DFT results

| Formula | Space group | Case | Theory | Result | experiment |
|---|---|---|---|---|---|
| tetragonal BaMgPt | #129 | - | r2SCAN+rVV10 | density 7.46 g/cm^3; energy relative to competing phases -33 meV per atom; cohesion energy 4.11 eV/atom; density of states at the Fermi level 0.27 per eV per atom | - |
| cubic SrRbCl3 | - | - | r2SCAN+rVV10 | density 2.63 g/cm^3; energy relative to competing phases 96 meV per atom; cohesion energy 3.94 eV/atom | - |
| tetragonal Cs$_2$Cu$_7$Te$_2$Se$_4$ | #99 | - | r2SCAN | density 6.31 g/cm^3; energy relative to competing phases 9 meV per atom; cohesion energy 3.35 eV/atom; density of states at the Fermi level 0.42 per eV per atom | - |
| orthorhombic Ba$_2$Si | #62 | - | r2SCAN | density 4.34 g/cm^3; energy relative to competing phases -42 meV per atom; cohesion energy 3.36 eV/atom | - |
| monoclinic NaSbSe$_2$ | #15 | - | r2SCAN+rVV10 | density 4.76 g/cm^3; energy relative to competing phases -55 meV per atom; cohesion energy 3.08 eV/atom | NaSbSe2 (β, NaCl type, high-temperature modification, Fm-3m): density 4.68 g/cm³ (directly measured, not X-ray density) |
| orthorhombic ScSBr | #59 | - | r2SCAN+D4 | density 3.38 g/cm^3; energy relative to competing phases -8 meV per atom | - |
| tetragonal CaRuSi | #129 | - | r2SCAN | density 4.68 g/cm^3; energy relative to competing phases -66 meV per atom; density of states at the Fermi level 0.32 per eV per atom | - |
| cubic PdBi$_2$ | #225 | - | r2SCAN+rVV10 | density 11.22 g/cm^3; cohesion energy 3.40 eV/atom; density of states at the Fermi level 0.34 per eV per atom | PdBi2 (α, C2/m): density 11.65 g/cm³ (X-ray density) |
| Li2Ba2Ta3O10 | I4/mmm | no spin | r2SCAN | density 7.72 g/cm^3; cohesion energy 6.57 eV/atom; density of states at the Fermi level 0.217 per eV per atom | - |
| Ba2Zn2ClF7 | P21/m | - | r2SCAN | density 5.02 g/cm^3; energy relative to competing phases 0 meV per atom; cohesion energy 4.47 eV/atom | - |
| cubic BiNiSe | #198 | - | r2SCAN+rVV10 | density 9.72 g/cm^3; energy relative to competing phases -1 meV per atom; cohesion energy 3.66 eV/atom; density of states at the Fermi level 0.47 per eV per atom | - |
| orthorhombic NiGeTe | #29 | - | r2SCAN | density 7.71 g/cm^3; energy relative to competing phases 82 meV per atom; cohesion energy 3.73 eV/atom; density of states at the Fermi level 0.17 per eV per atom | - |